Calculated properties

compound; space group; system; functional; remark; result
ordered Hf0.5Zr0.5O2; P-1, #2; W substitutional on Hf (WHf), ordered phase of the alloy; r2SCAN; -; "nearest-neighbour W–O distance, charge state -4 2.09 Å; magnitude of the W displacement from its lattice site for defect charge -4 0.66 Å"
the aqueous cleavage of the Si-Sb bond of SiH2(OH)-SbH2 (a cluster model of antimony-doped silicon) by NH2O⁻; -; 3 further explicit waters, etchant at 1 mol/L, associative path; r2SCAN-D4/SMD//B3LYP-D4; this method missed its lab check; "Gibbs free energy of association of the separated reactants into the reactant complex at 25 °C -20.5 kJ/mol; ΔG‡(TS1) vs. separated reactants (Si–O formation, 25 °C) 13.5 kJ/mol; Gibbs energy change from the separated reactants to the first intermediate (adduct) at 25 °C -23.5 kJ/mol; ΔG(isolated reactants → transition state 2) for cleavage of the Si–Sb bond at 25 °C -11.9 kJ/mol; relative free energy of the bond-cleaved second intermediate bearing a new group on its center (25 °C, sum of isolated reactants set to zero) -41.8 kJ/mol; ΔG(separated reactants → H-transfer TS3) at 25 °C -24.4 kJ/mol"
Nb(110) with one top-layer Nb atom replaced by H; -; H displaced to one side of the vacant site, energy includes forming the vacancy; BEEF-vdW on rescaled rev-vdW-DF2 geometries; "the same calculation in rev-vdW-DF2 missed its lab check on pure metals; metastable, as the impurity lies lower away from the site"; "H-for-Nb substitution energy vs. ½ H2(g) and bulk Nb 0.70 eV; energy of segregation from the corresponding site 4.6 Å deep to this site (negative if favorable) -1.54 eV"
zinc-blende ZnS; F-43m; interstitial C; DD-RSH-CAM; "a lower state may be missing; this method missed its lab check on levels"; "zero-phonon line (ZPL) for electron capture at q = +1 2.26 eV; dFC (electron capture, initial charge state +1) 0.66 eV; mean phonon energy of the q → q − 1 electron-capture transition with q = +1 63 meV; Huang–Rhys factor S (lower bound, electron capture, q = +1) 10.5; classical electron capture barrier for charge state +1 0.97 eV; peak emission energy Eem for electron capture at charge +1 (if radiative) 1.60 eV"